Simulation summary

Formula	Case	Theory	Remark	Result
gaseous Cr(C2Me2)(CO)4⁻	doublet, anion of: (2-butyne)tetracarbonylchromium	ωB97X-D3(BJ)	-	Hirshfeld charge on Cr 0.20 e; Hirshfeld charge on the 2-butyne ligand -0.30 e; least positive net Hirshfeld charge on one coordinated CO -0.25 e; most positive stockholder (Hirshfeld) charge on a single carbon monoxide ligand -0.20 e; Hirshfeld Nα − Nβ for the Cr atom 0.63; Hirshfeld spin population on the 2-butyne ligand 0.1
gaseous Cr(CO)4(PMe3)⁺	quartet, cation of: tetracarbonyl(trimethylphosphine)chromium	ωB97X-D3(BJ)	a ground state's spin is unsure	Hirshfeld charge on Cr 0.27 e; net charge on each carbonyl ligand from Hirshfeld population analysis 0.08 e; Hirshfeld partial charge on PMe3 0.42 e; Hirshfeld Nα − Nβ for the Cr atom 2.56; net spin population on each carbon monoxide ligand by Hirshfeld partitioning 0.09; Hirshfeld α − β electron population of the P(CH₃)₃ ligand 0.08